DFT results

SnO2 (P42/mnm) doped on the Sn site at an atomic ratio W/(W+Sn) of 6.25% (1.7×10²¹ cm⁻³), without spin-orbit coupling, periodic arrangement of neutral dopant atoms, undoped bulk r2SCAN cell dimensions | r²SCAN (remark: not checked against measurements; dopant states pin the Fermi level, so the carrier count is an estimate) | CBM weight on W 6.4 % | energy of the minority-spin conduction band edge relative to the majority-spin edge -0.022 eV
β-Ga2O3 (C2/m) with substitutional W_Ga at a concentration of 1.6×10²¹ cm⁻³ (4.17% of Ga sites), neutral impurity under periodic boundary conditions, site surrounded by 6 O, site-symmetry group m (Cs), cell held at the undoped r2SCAN lattice, without spin-orbit coupling | HSE06 on r2SCAN geometries (remark: not checked against measurements) | CBM weight on W 2.8 % | energy of the minority-spin conduction band edge relative to the majority-spin edge 0.009 eV
In2O3 (Ia-3) with W on 6.25% of the In sites (1.9×10²¹ cm⁻³), periodic array of neutral dopants, site beside 6 O, at the undoped r2SCAN lattice, site symmetry 2, no spin-orbit coupling | r²SCAN (remark: not checked against measurements; another form is close in energy, and other methods may prefer it) | CBM weight on W 1.6 % | energy of the minority-spin conduction band edge relative to the majority-spin edge 0.046 eV
β-Ga2O3:W (C2/m, [W] = 9.5×10²⁰ cm⁻³, on 2.5% of Ga sites), charge-neutral periodic doping, site bonded to 6 oxygen atoms, cell fixed to the undoped r2SCAN lattice, no spin-orbit interaction | TASK on r2SCAN geometries (remark: not checked against measurements) | CBM weight on W 2.3 % | energy of the minority-spin conduction band edge relative to the majority-spin edge 0.022 eV
W-doped SnO2 (P42/mnm, 2.08% of Sn sites substituted, 5.7×10²⁰ cm⁻³), without spin-orbit coupling, periodic arrangement of neutral dopant atoms, undoped bulk r2SCAN cell dimensions | TASK on r2SCAN geometries (remark: not checked against measurements; dopant states pin the Fermi level, so the carrier count is an estimate) | CBM weight on W 0.6 % | energy of the minority-spin conduction band edge relative to the majority-spin edge 0.005 eV
β-Ga2O3 (C2/m) with substitutional W_Ga at a concentration of 3.2×10²¹ cm⁻³ (8.33% of Ga sites), neutral impurity under periodic boundary conditions, site surrounded by 6 O, site-symmetry group m (Cs), cell held at the undoped r2SCAN lattice, without spin-orbit coupling | r²SCAN (remark: not checked against measurements; dopant states pin the Fermi level, so the carrier count is an estimate) | CBM weight on W 13 % | energy of the minority-spin conduction band edge relative to the majority-spin edge 0.020 eV